formula & symmetry & system & functional & remark & result \\
\hline
SrCd$_2$P$_2$ & P-3m1 & - & HSE06 with spin-orbit coupling where it matters, at 300 K & - & density of states effective mass of holes calculated with the HSE06 hybrid functional 0.52 m_e \\
PrMnO$_4$ & I4$_1$/amd & - & r2SCAN+rVV10 & - & electron density-of-states effective mass 8.28 m_e; DOS effective mass m$_d$* for holes 7.92 m_e; minimum interband spacing to the next-higher band over near-edge electron states 0.34 eV; smallest principal value of the conduction-band effective mass tensor 3.51 m_e; m*$_e$ along the heaviest axis 8.57 m_e; magnitude of the exchange splitting of the conduction band edge 0.00 eV \\
Hf$_6$C$_5$ & C2/m & Cu$_{\mathrm{i}}$ & r2SCAN & - & binding energy (BE) of one additional Cu atom -2.13 eV; excess volume of the cell with one added Cu atom over the pristine cell 10.6 Å^3; change in total magnetic moment of the cell on adding one Cu atom 0.00 μ_B \\
(0 1 1)-oriented B31 NiSi surface & - & - & r2SCAN & on (011), nearest to Si & r2SCAN H$_2$(g) dissociative chemisorption barrier 0.474 eV; energy of the H$_2$ dissociation transition state with the r2SCAN functional 0.47 eV \\
Ag$_2$CrF$_8$ & P-1 & - & r2SCAN & - & E$_{form}$ -1.92 eV per atom \\
Sc3PdAl3Ge2 & P-62m & - & r2SCAN & - & volume 17.5 Å3/atom \\
Bi3Al5O12 & Ia-3d & N on O's site & r2SCAN, against HSE06's band edges & - & deepest defect transition level, from the nearer of the VBM and CBM 1.10 eV; N acceptor transition level relative to the VBM 1.10 eV \\
(1 0 0)-oriented rock-salt ScSb surface & - & - & RPA, on RPBE's structures & - & RPA adsorption energy of OH -0.40 eV \\
SnSbTe$_2$ & R-3m & no spin & r2SCAN & - & calculated bandgap energy 0.00 eV \\
Cu7Be & P4/mmm & - & r2SCAN & - & bulk modulus 161 GPa \\
WTe$_3$O$_{12}$ & P-1 & - & r2SCAN+rVV10 & - & bulk modulus 105 GPa \\
ordered GeTe$_{0.875}$Se$_{0.125}$ & R3m & - & r2SCAN & - & r2SCAN-calculated ε$_{inf}$ 34.89 \\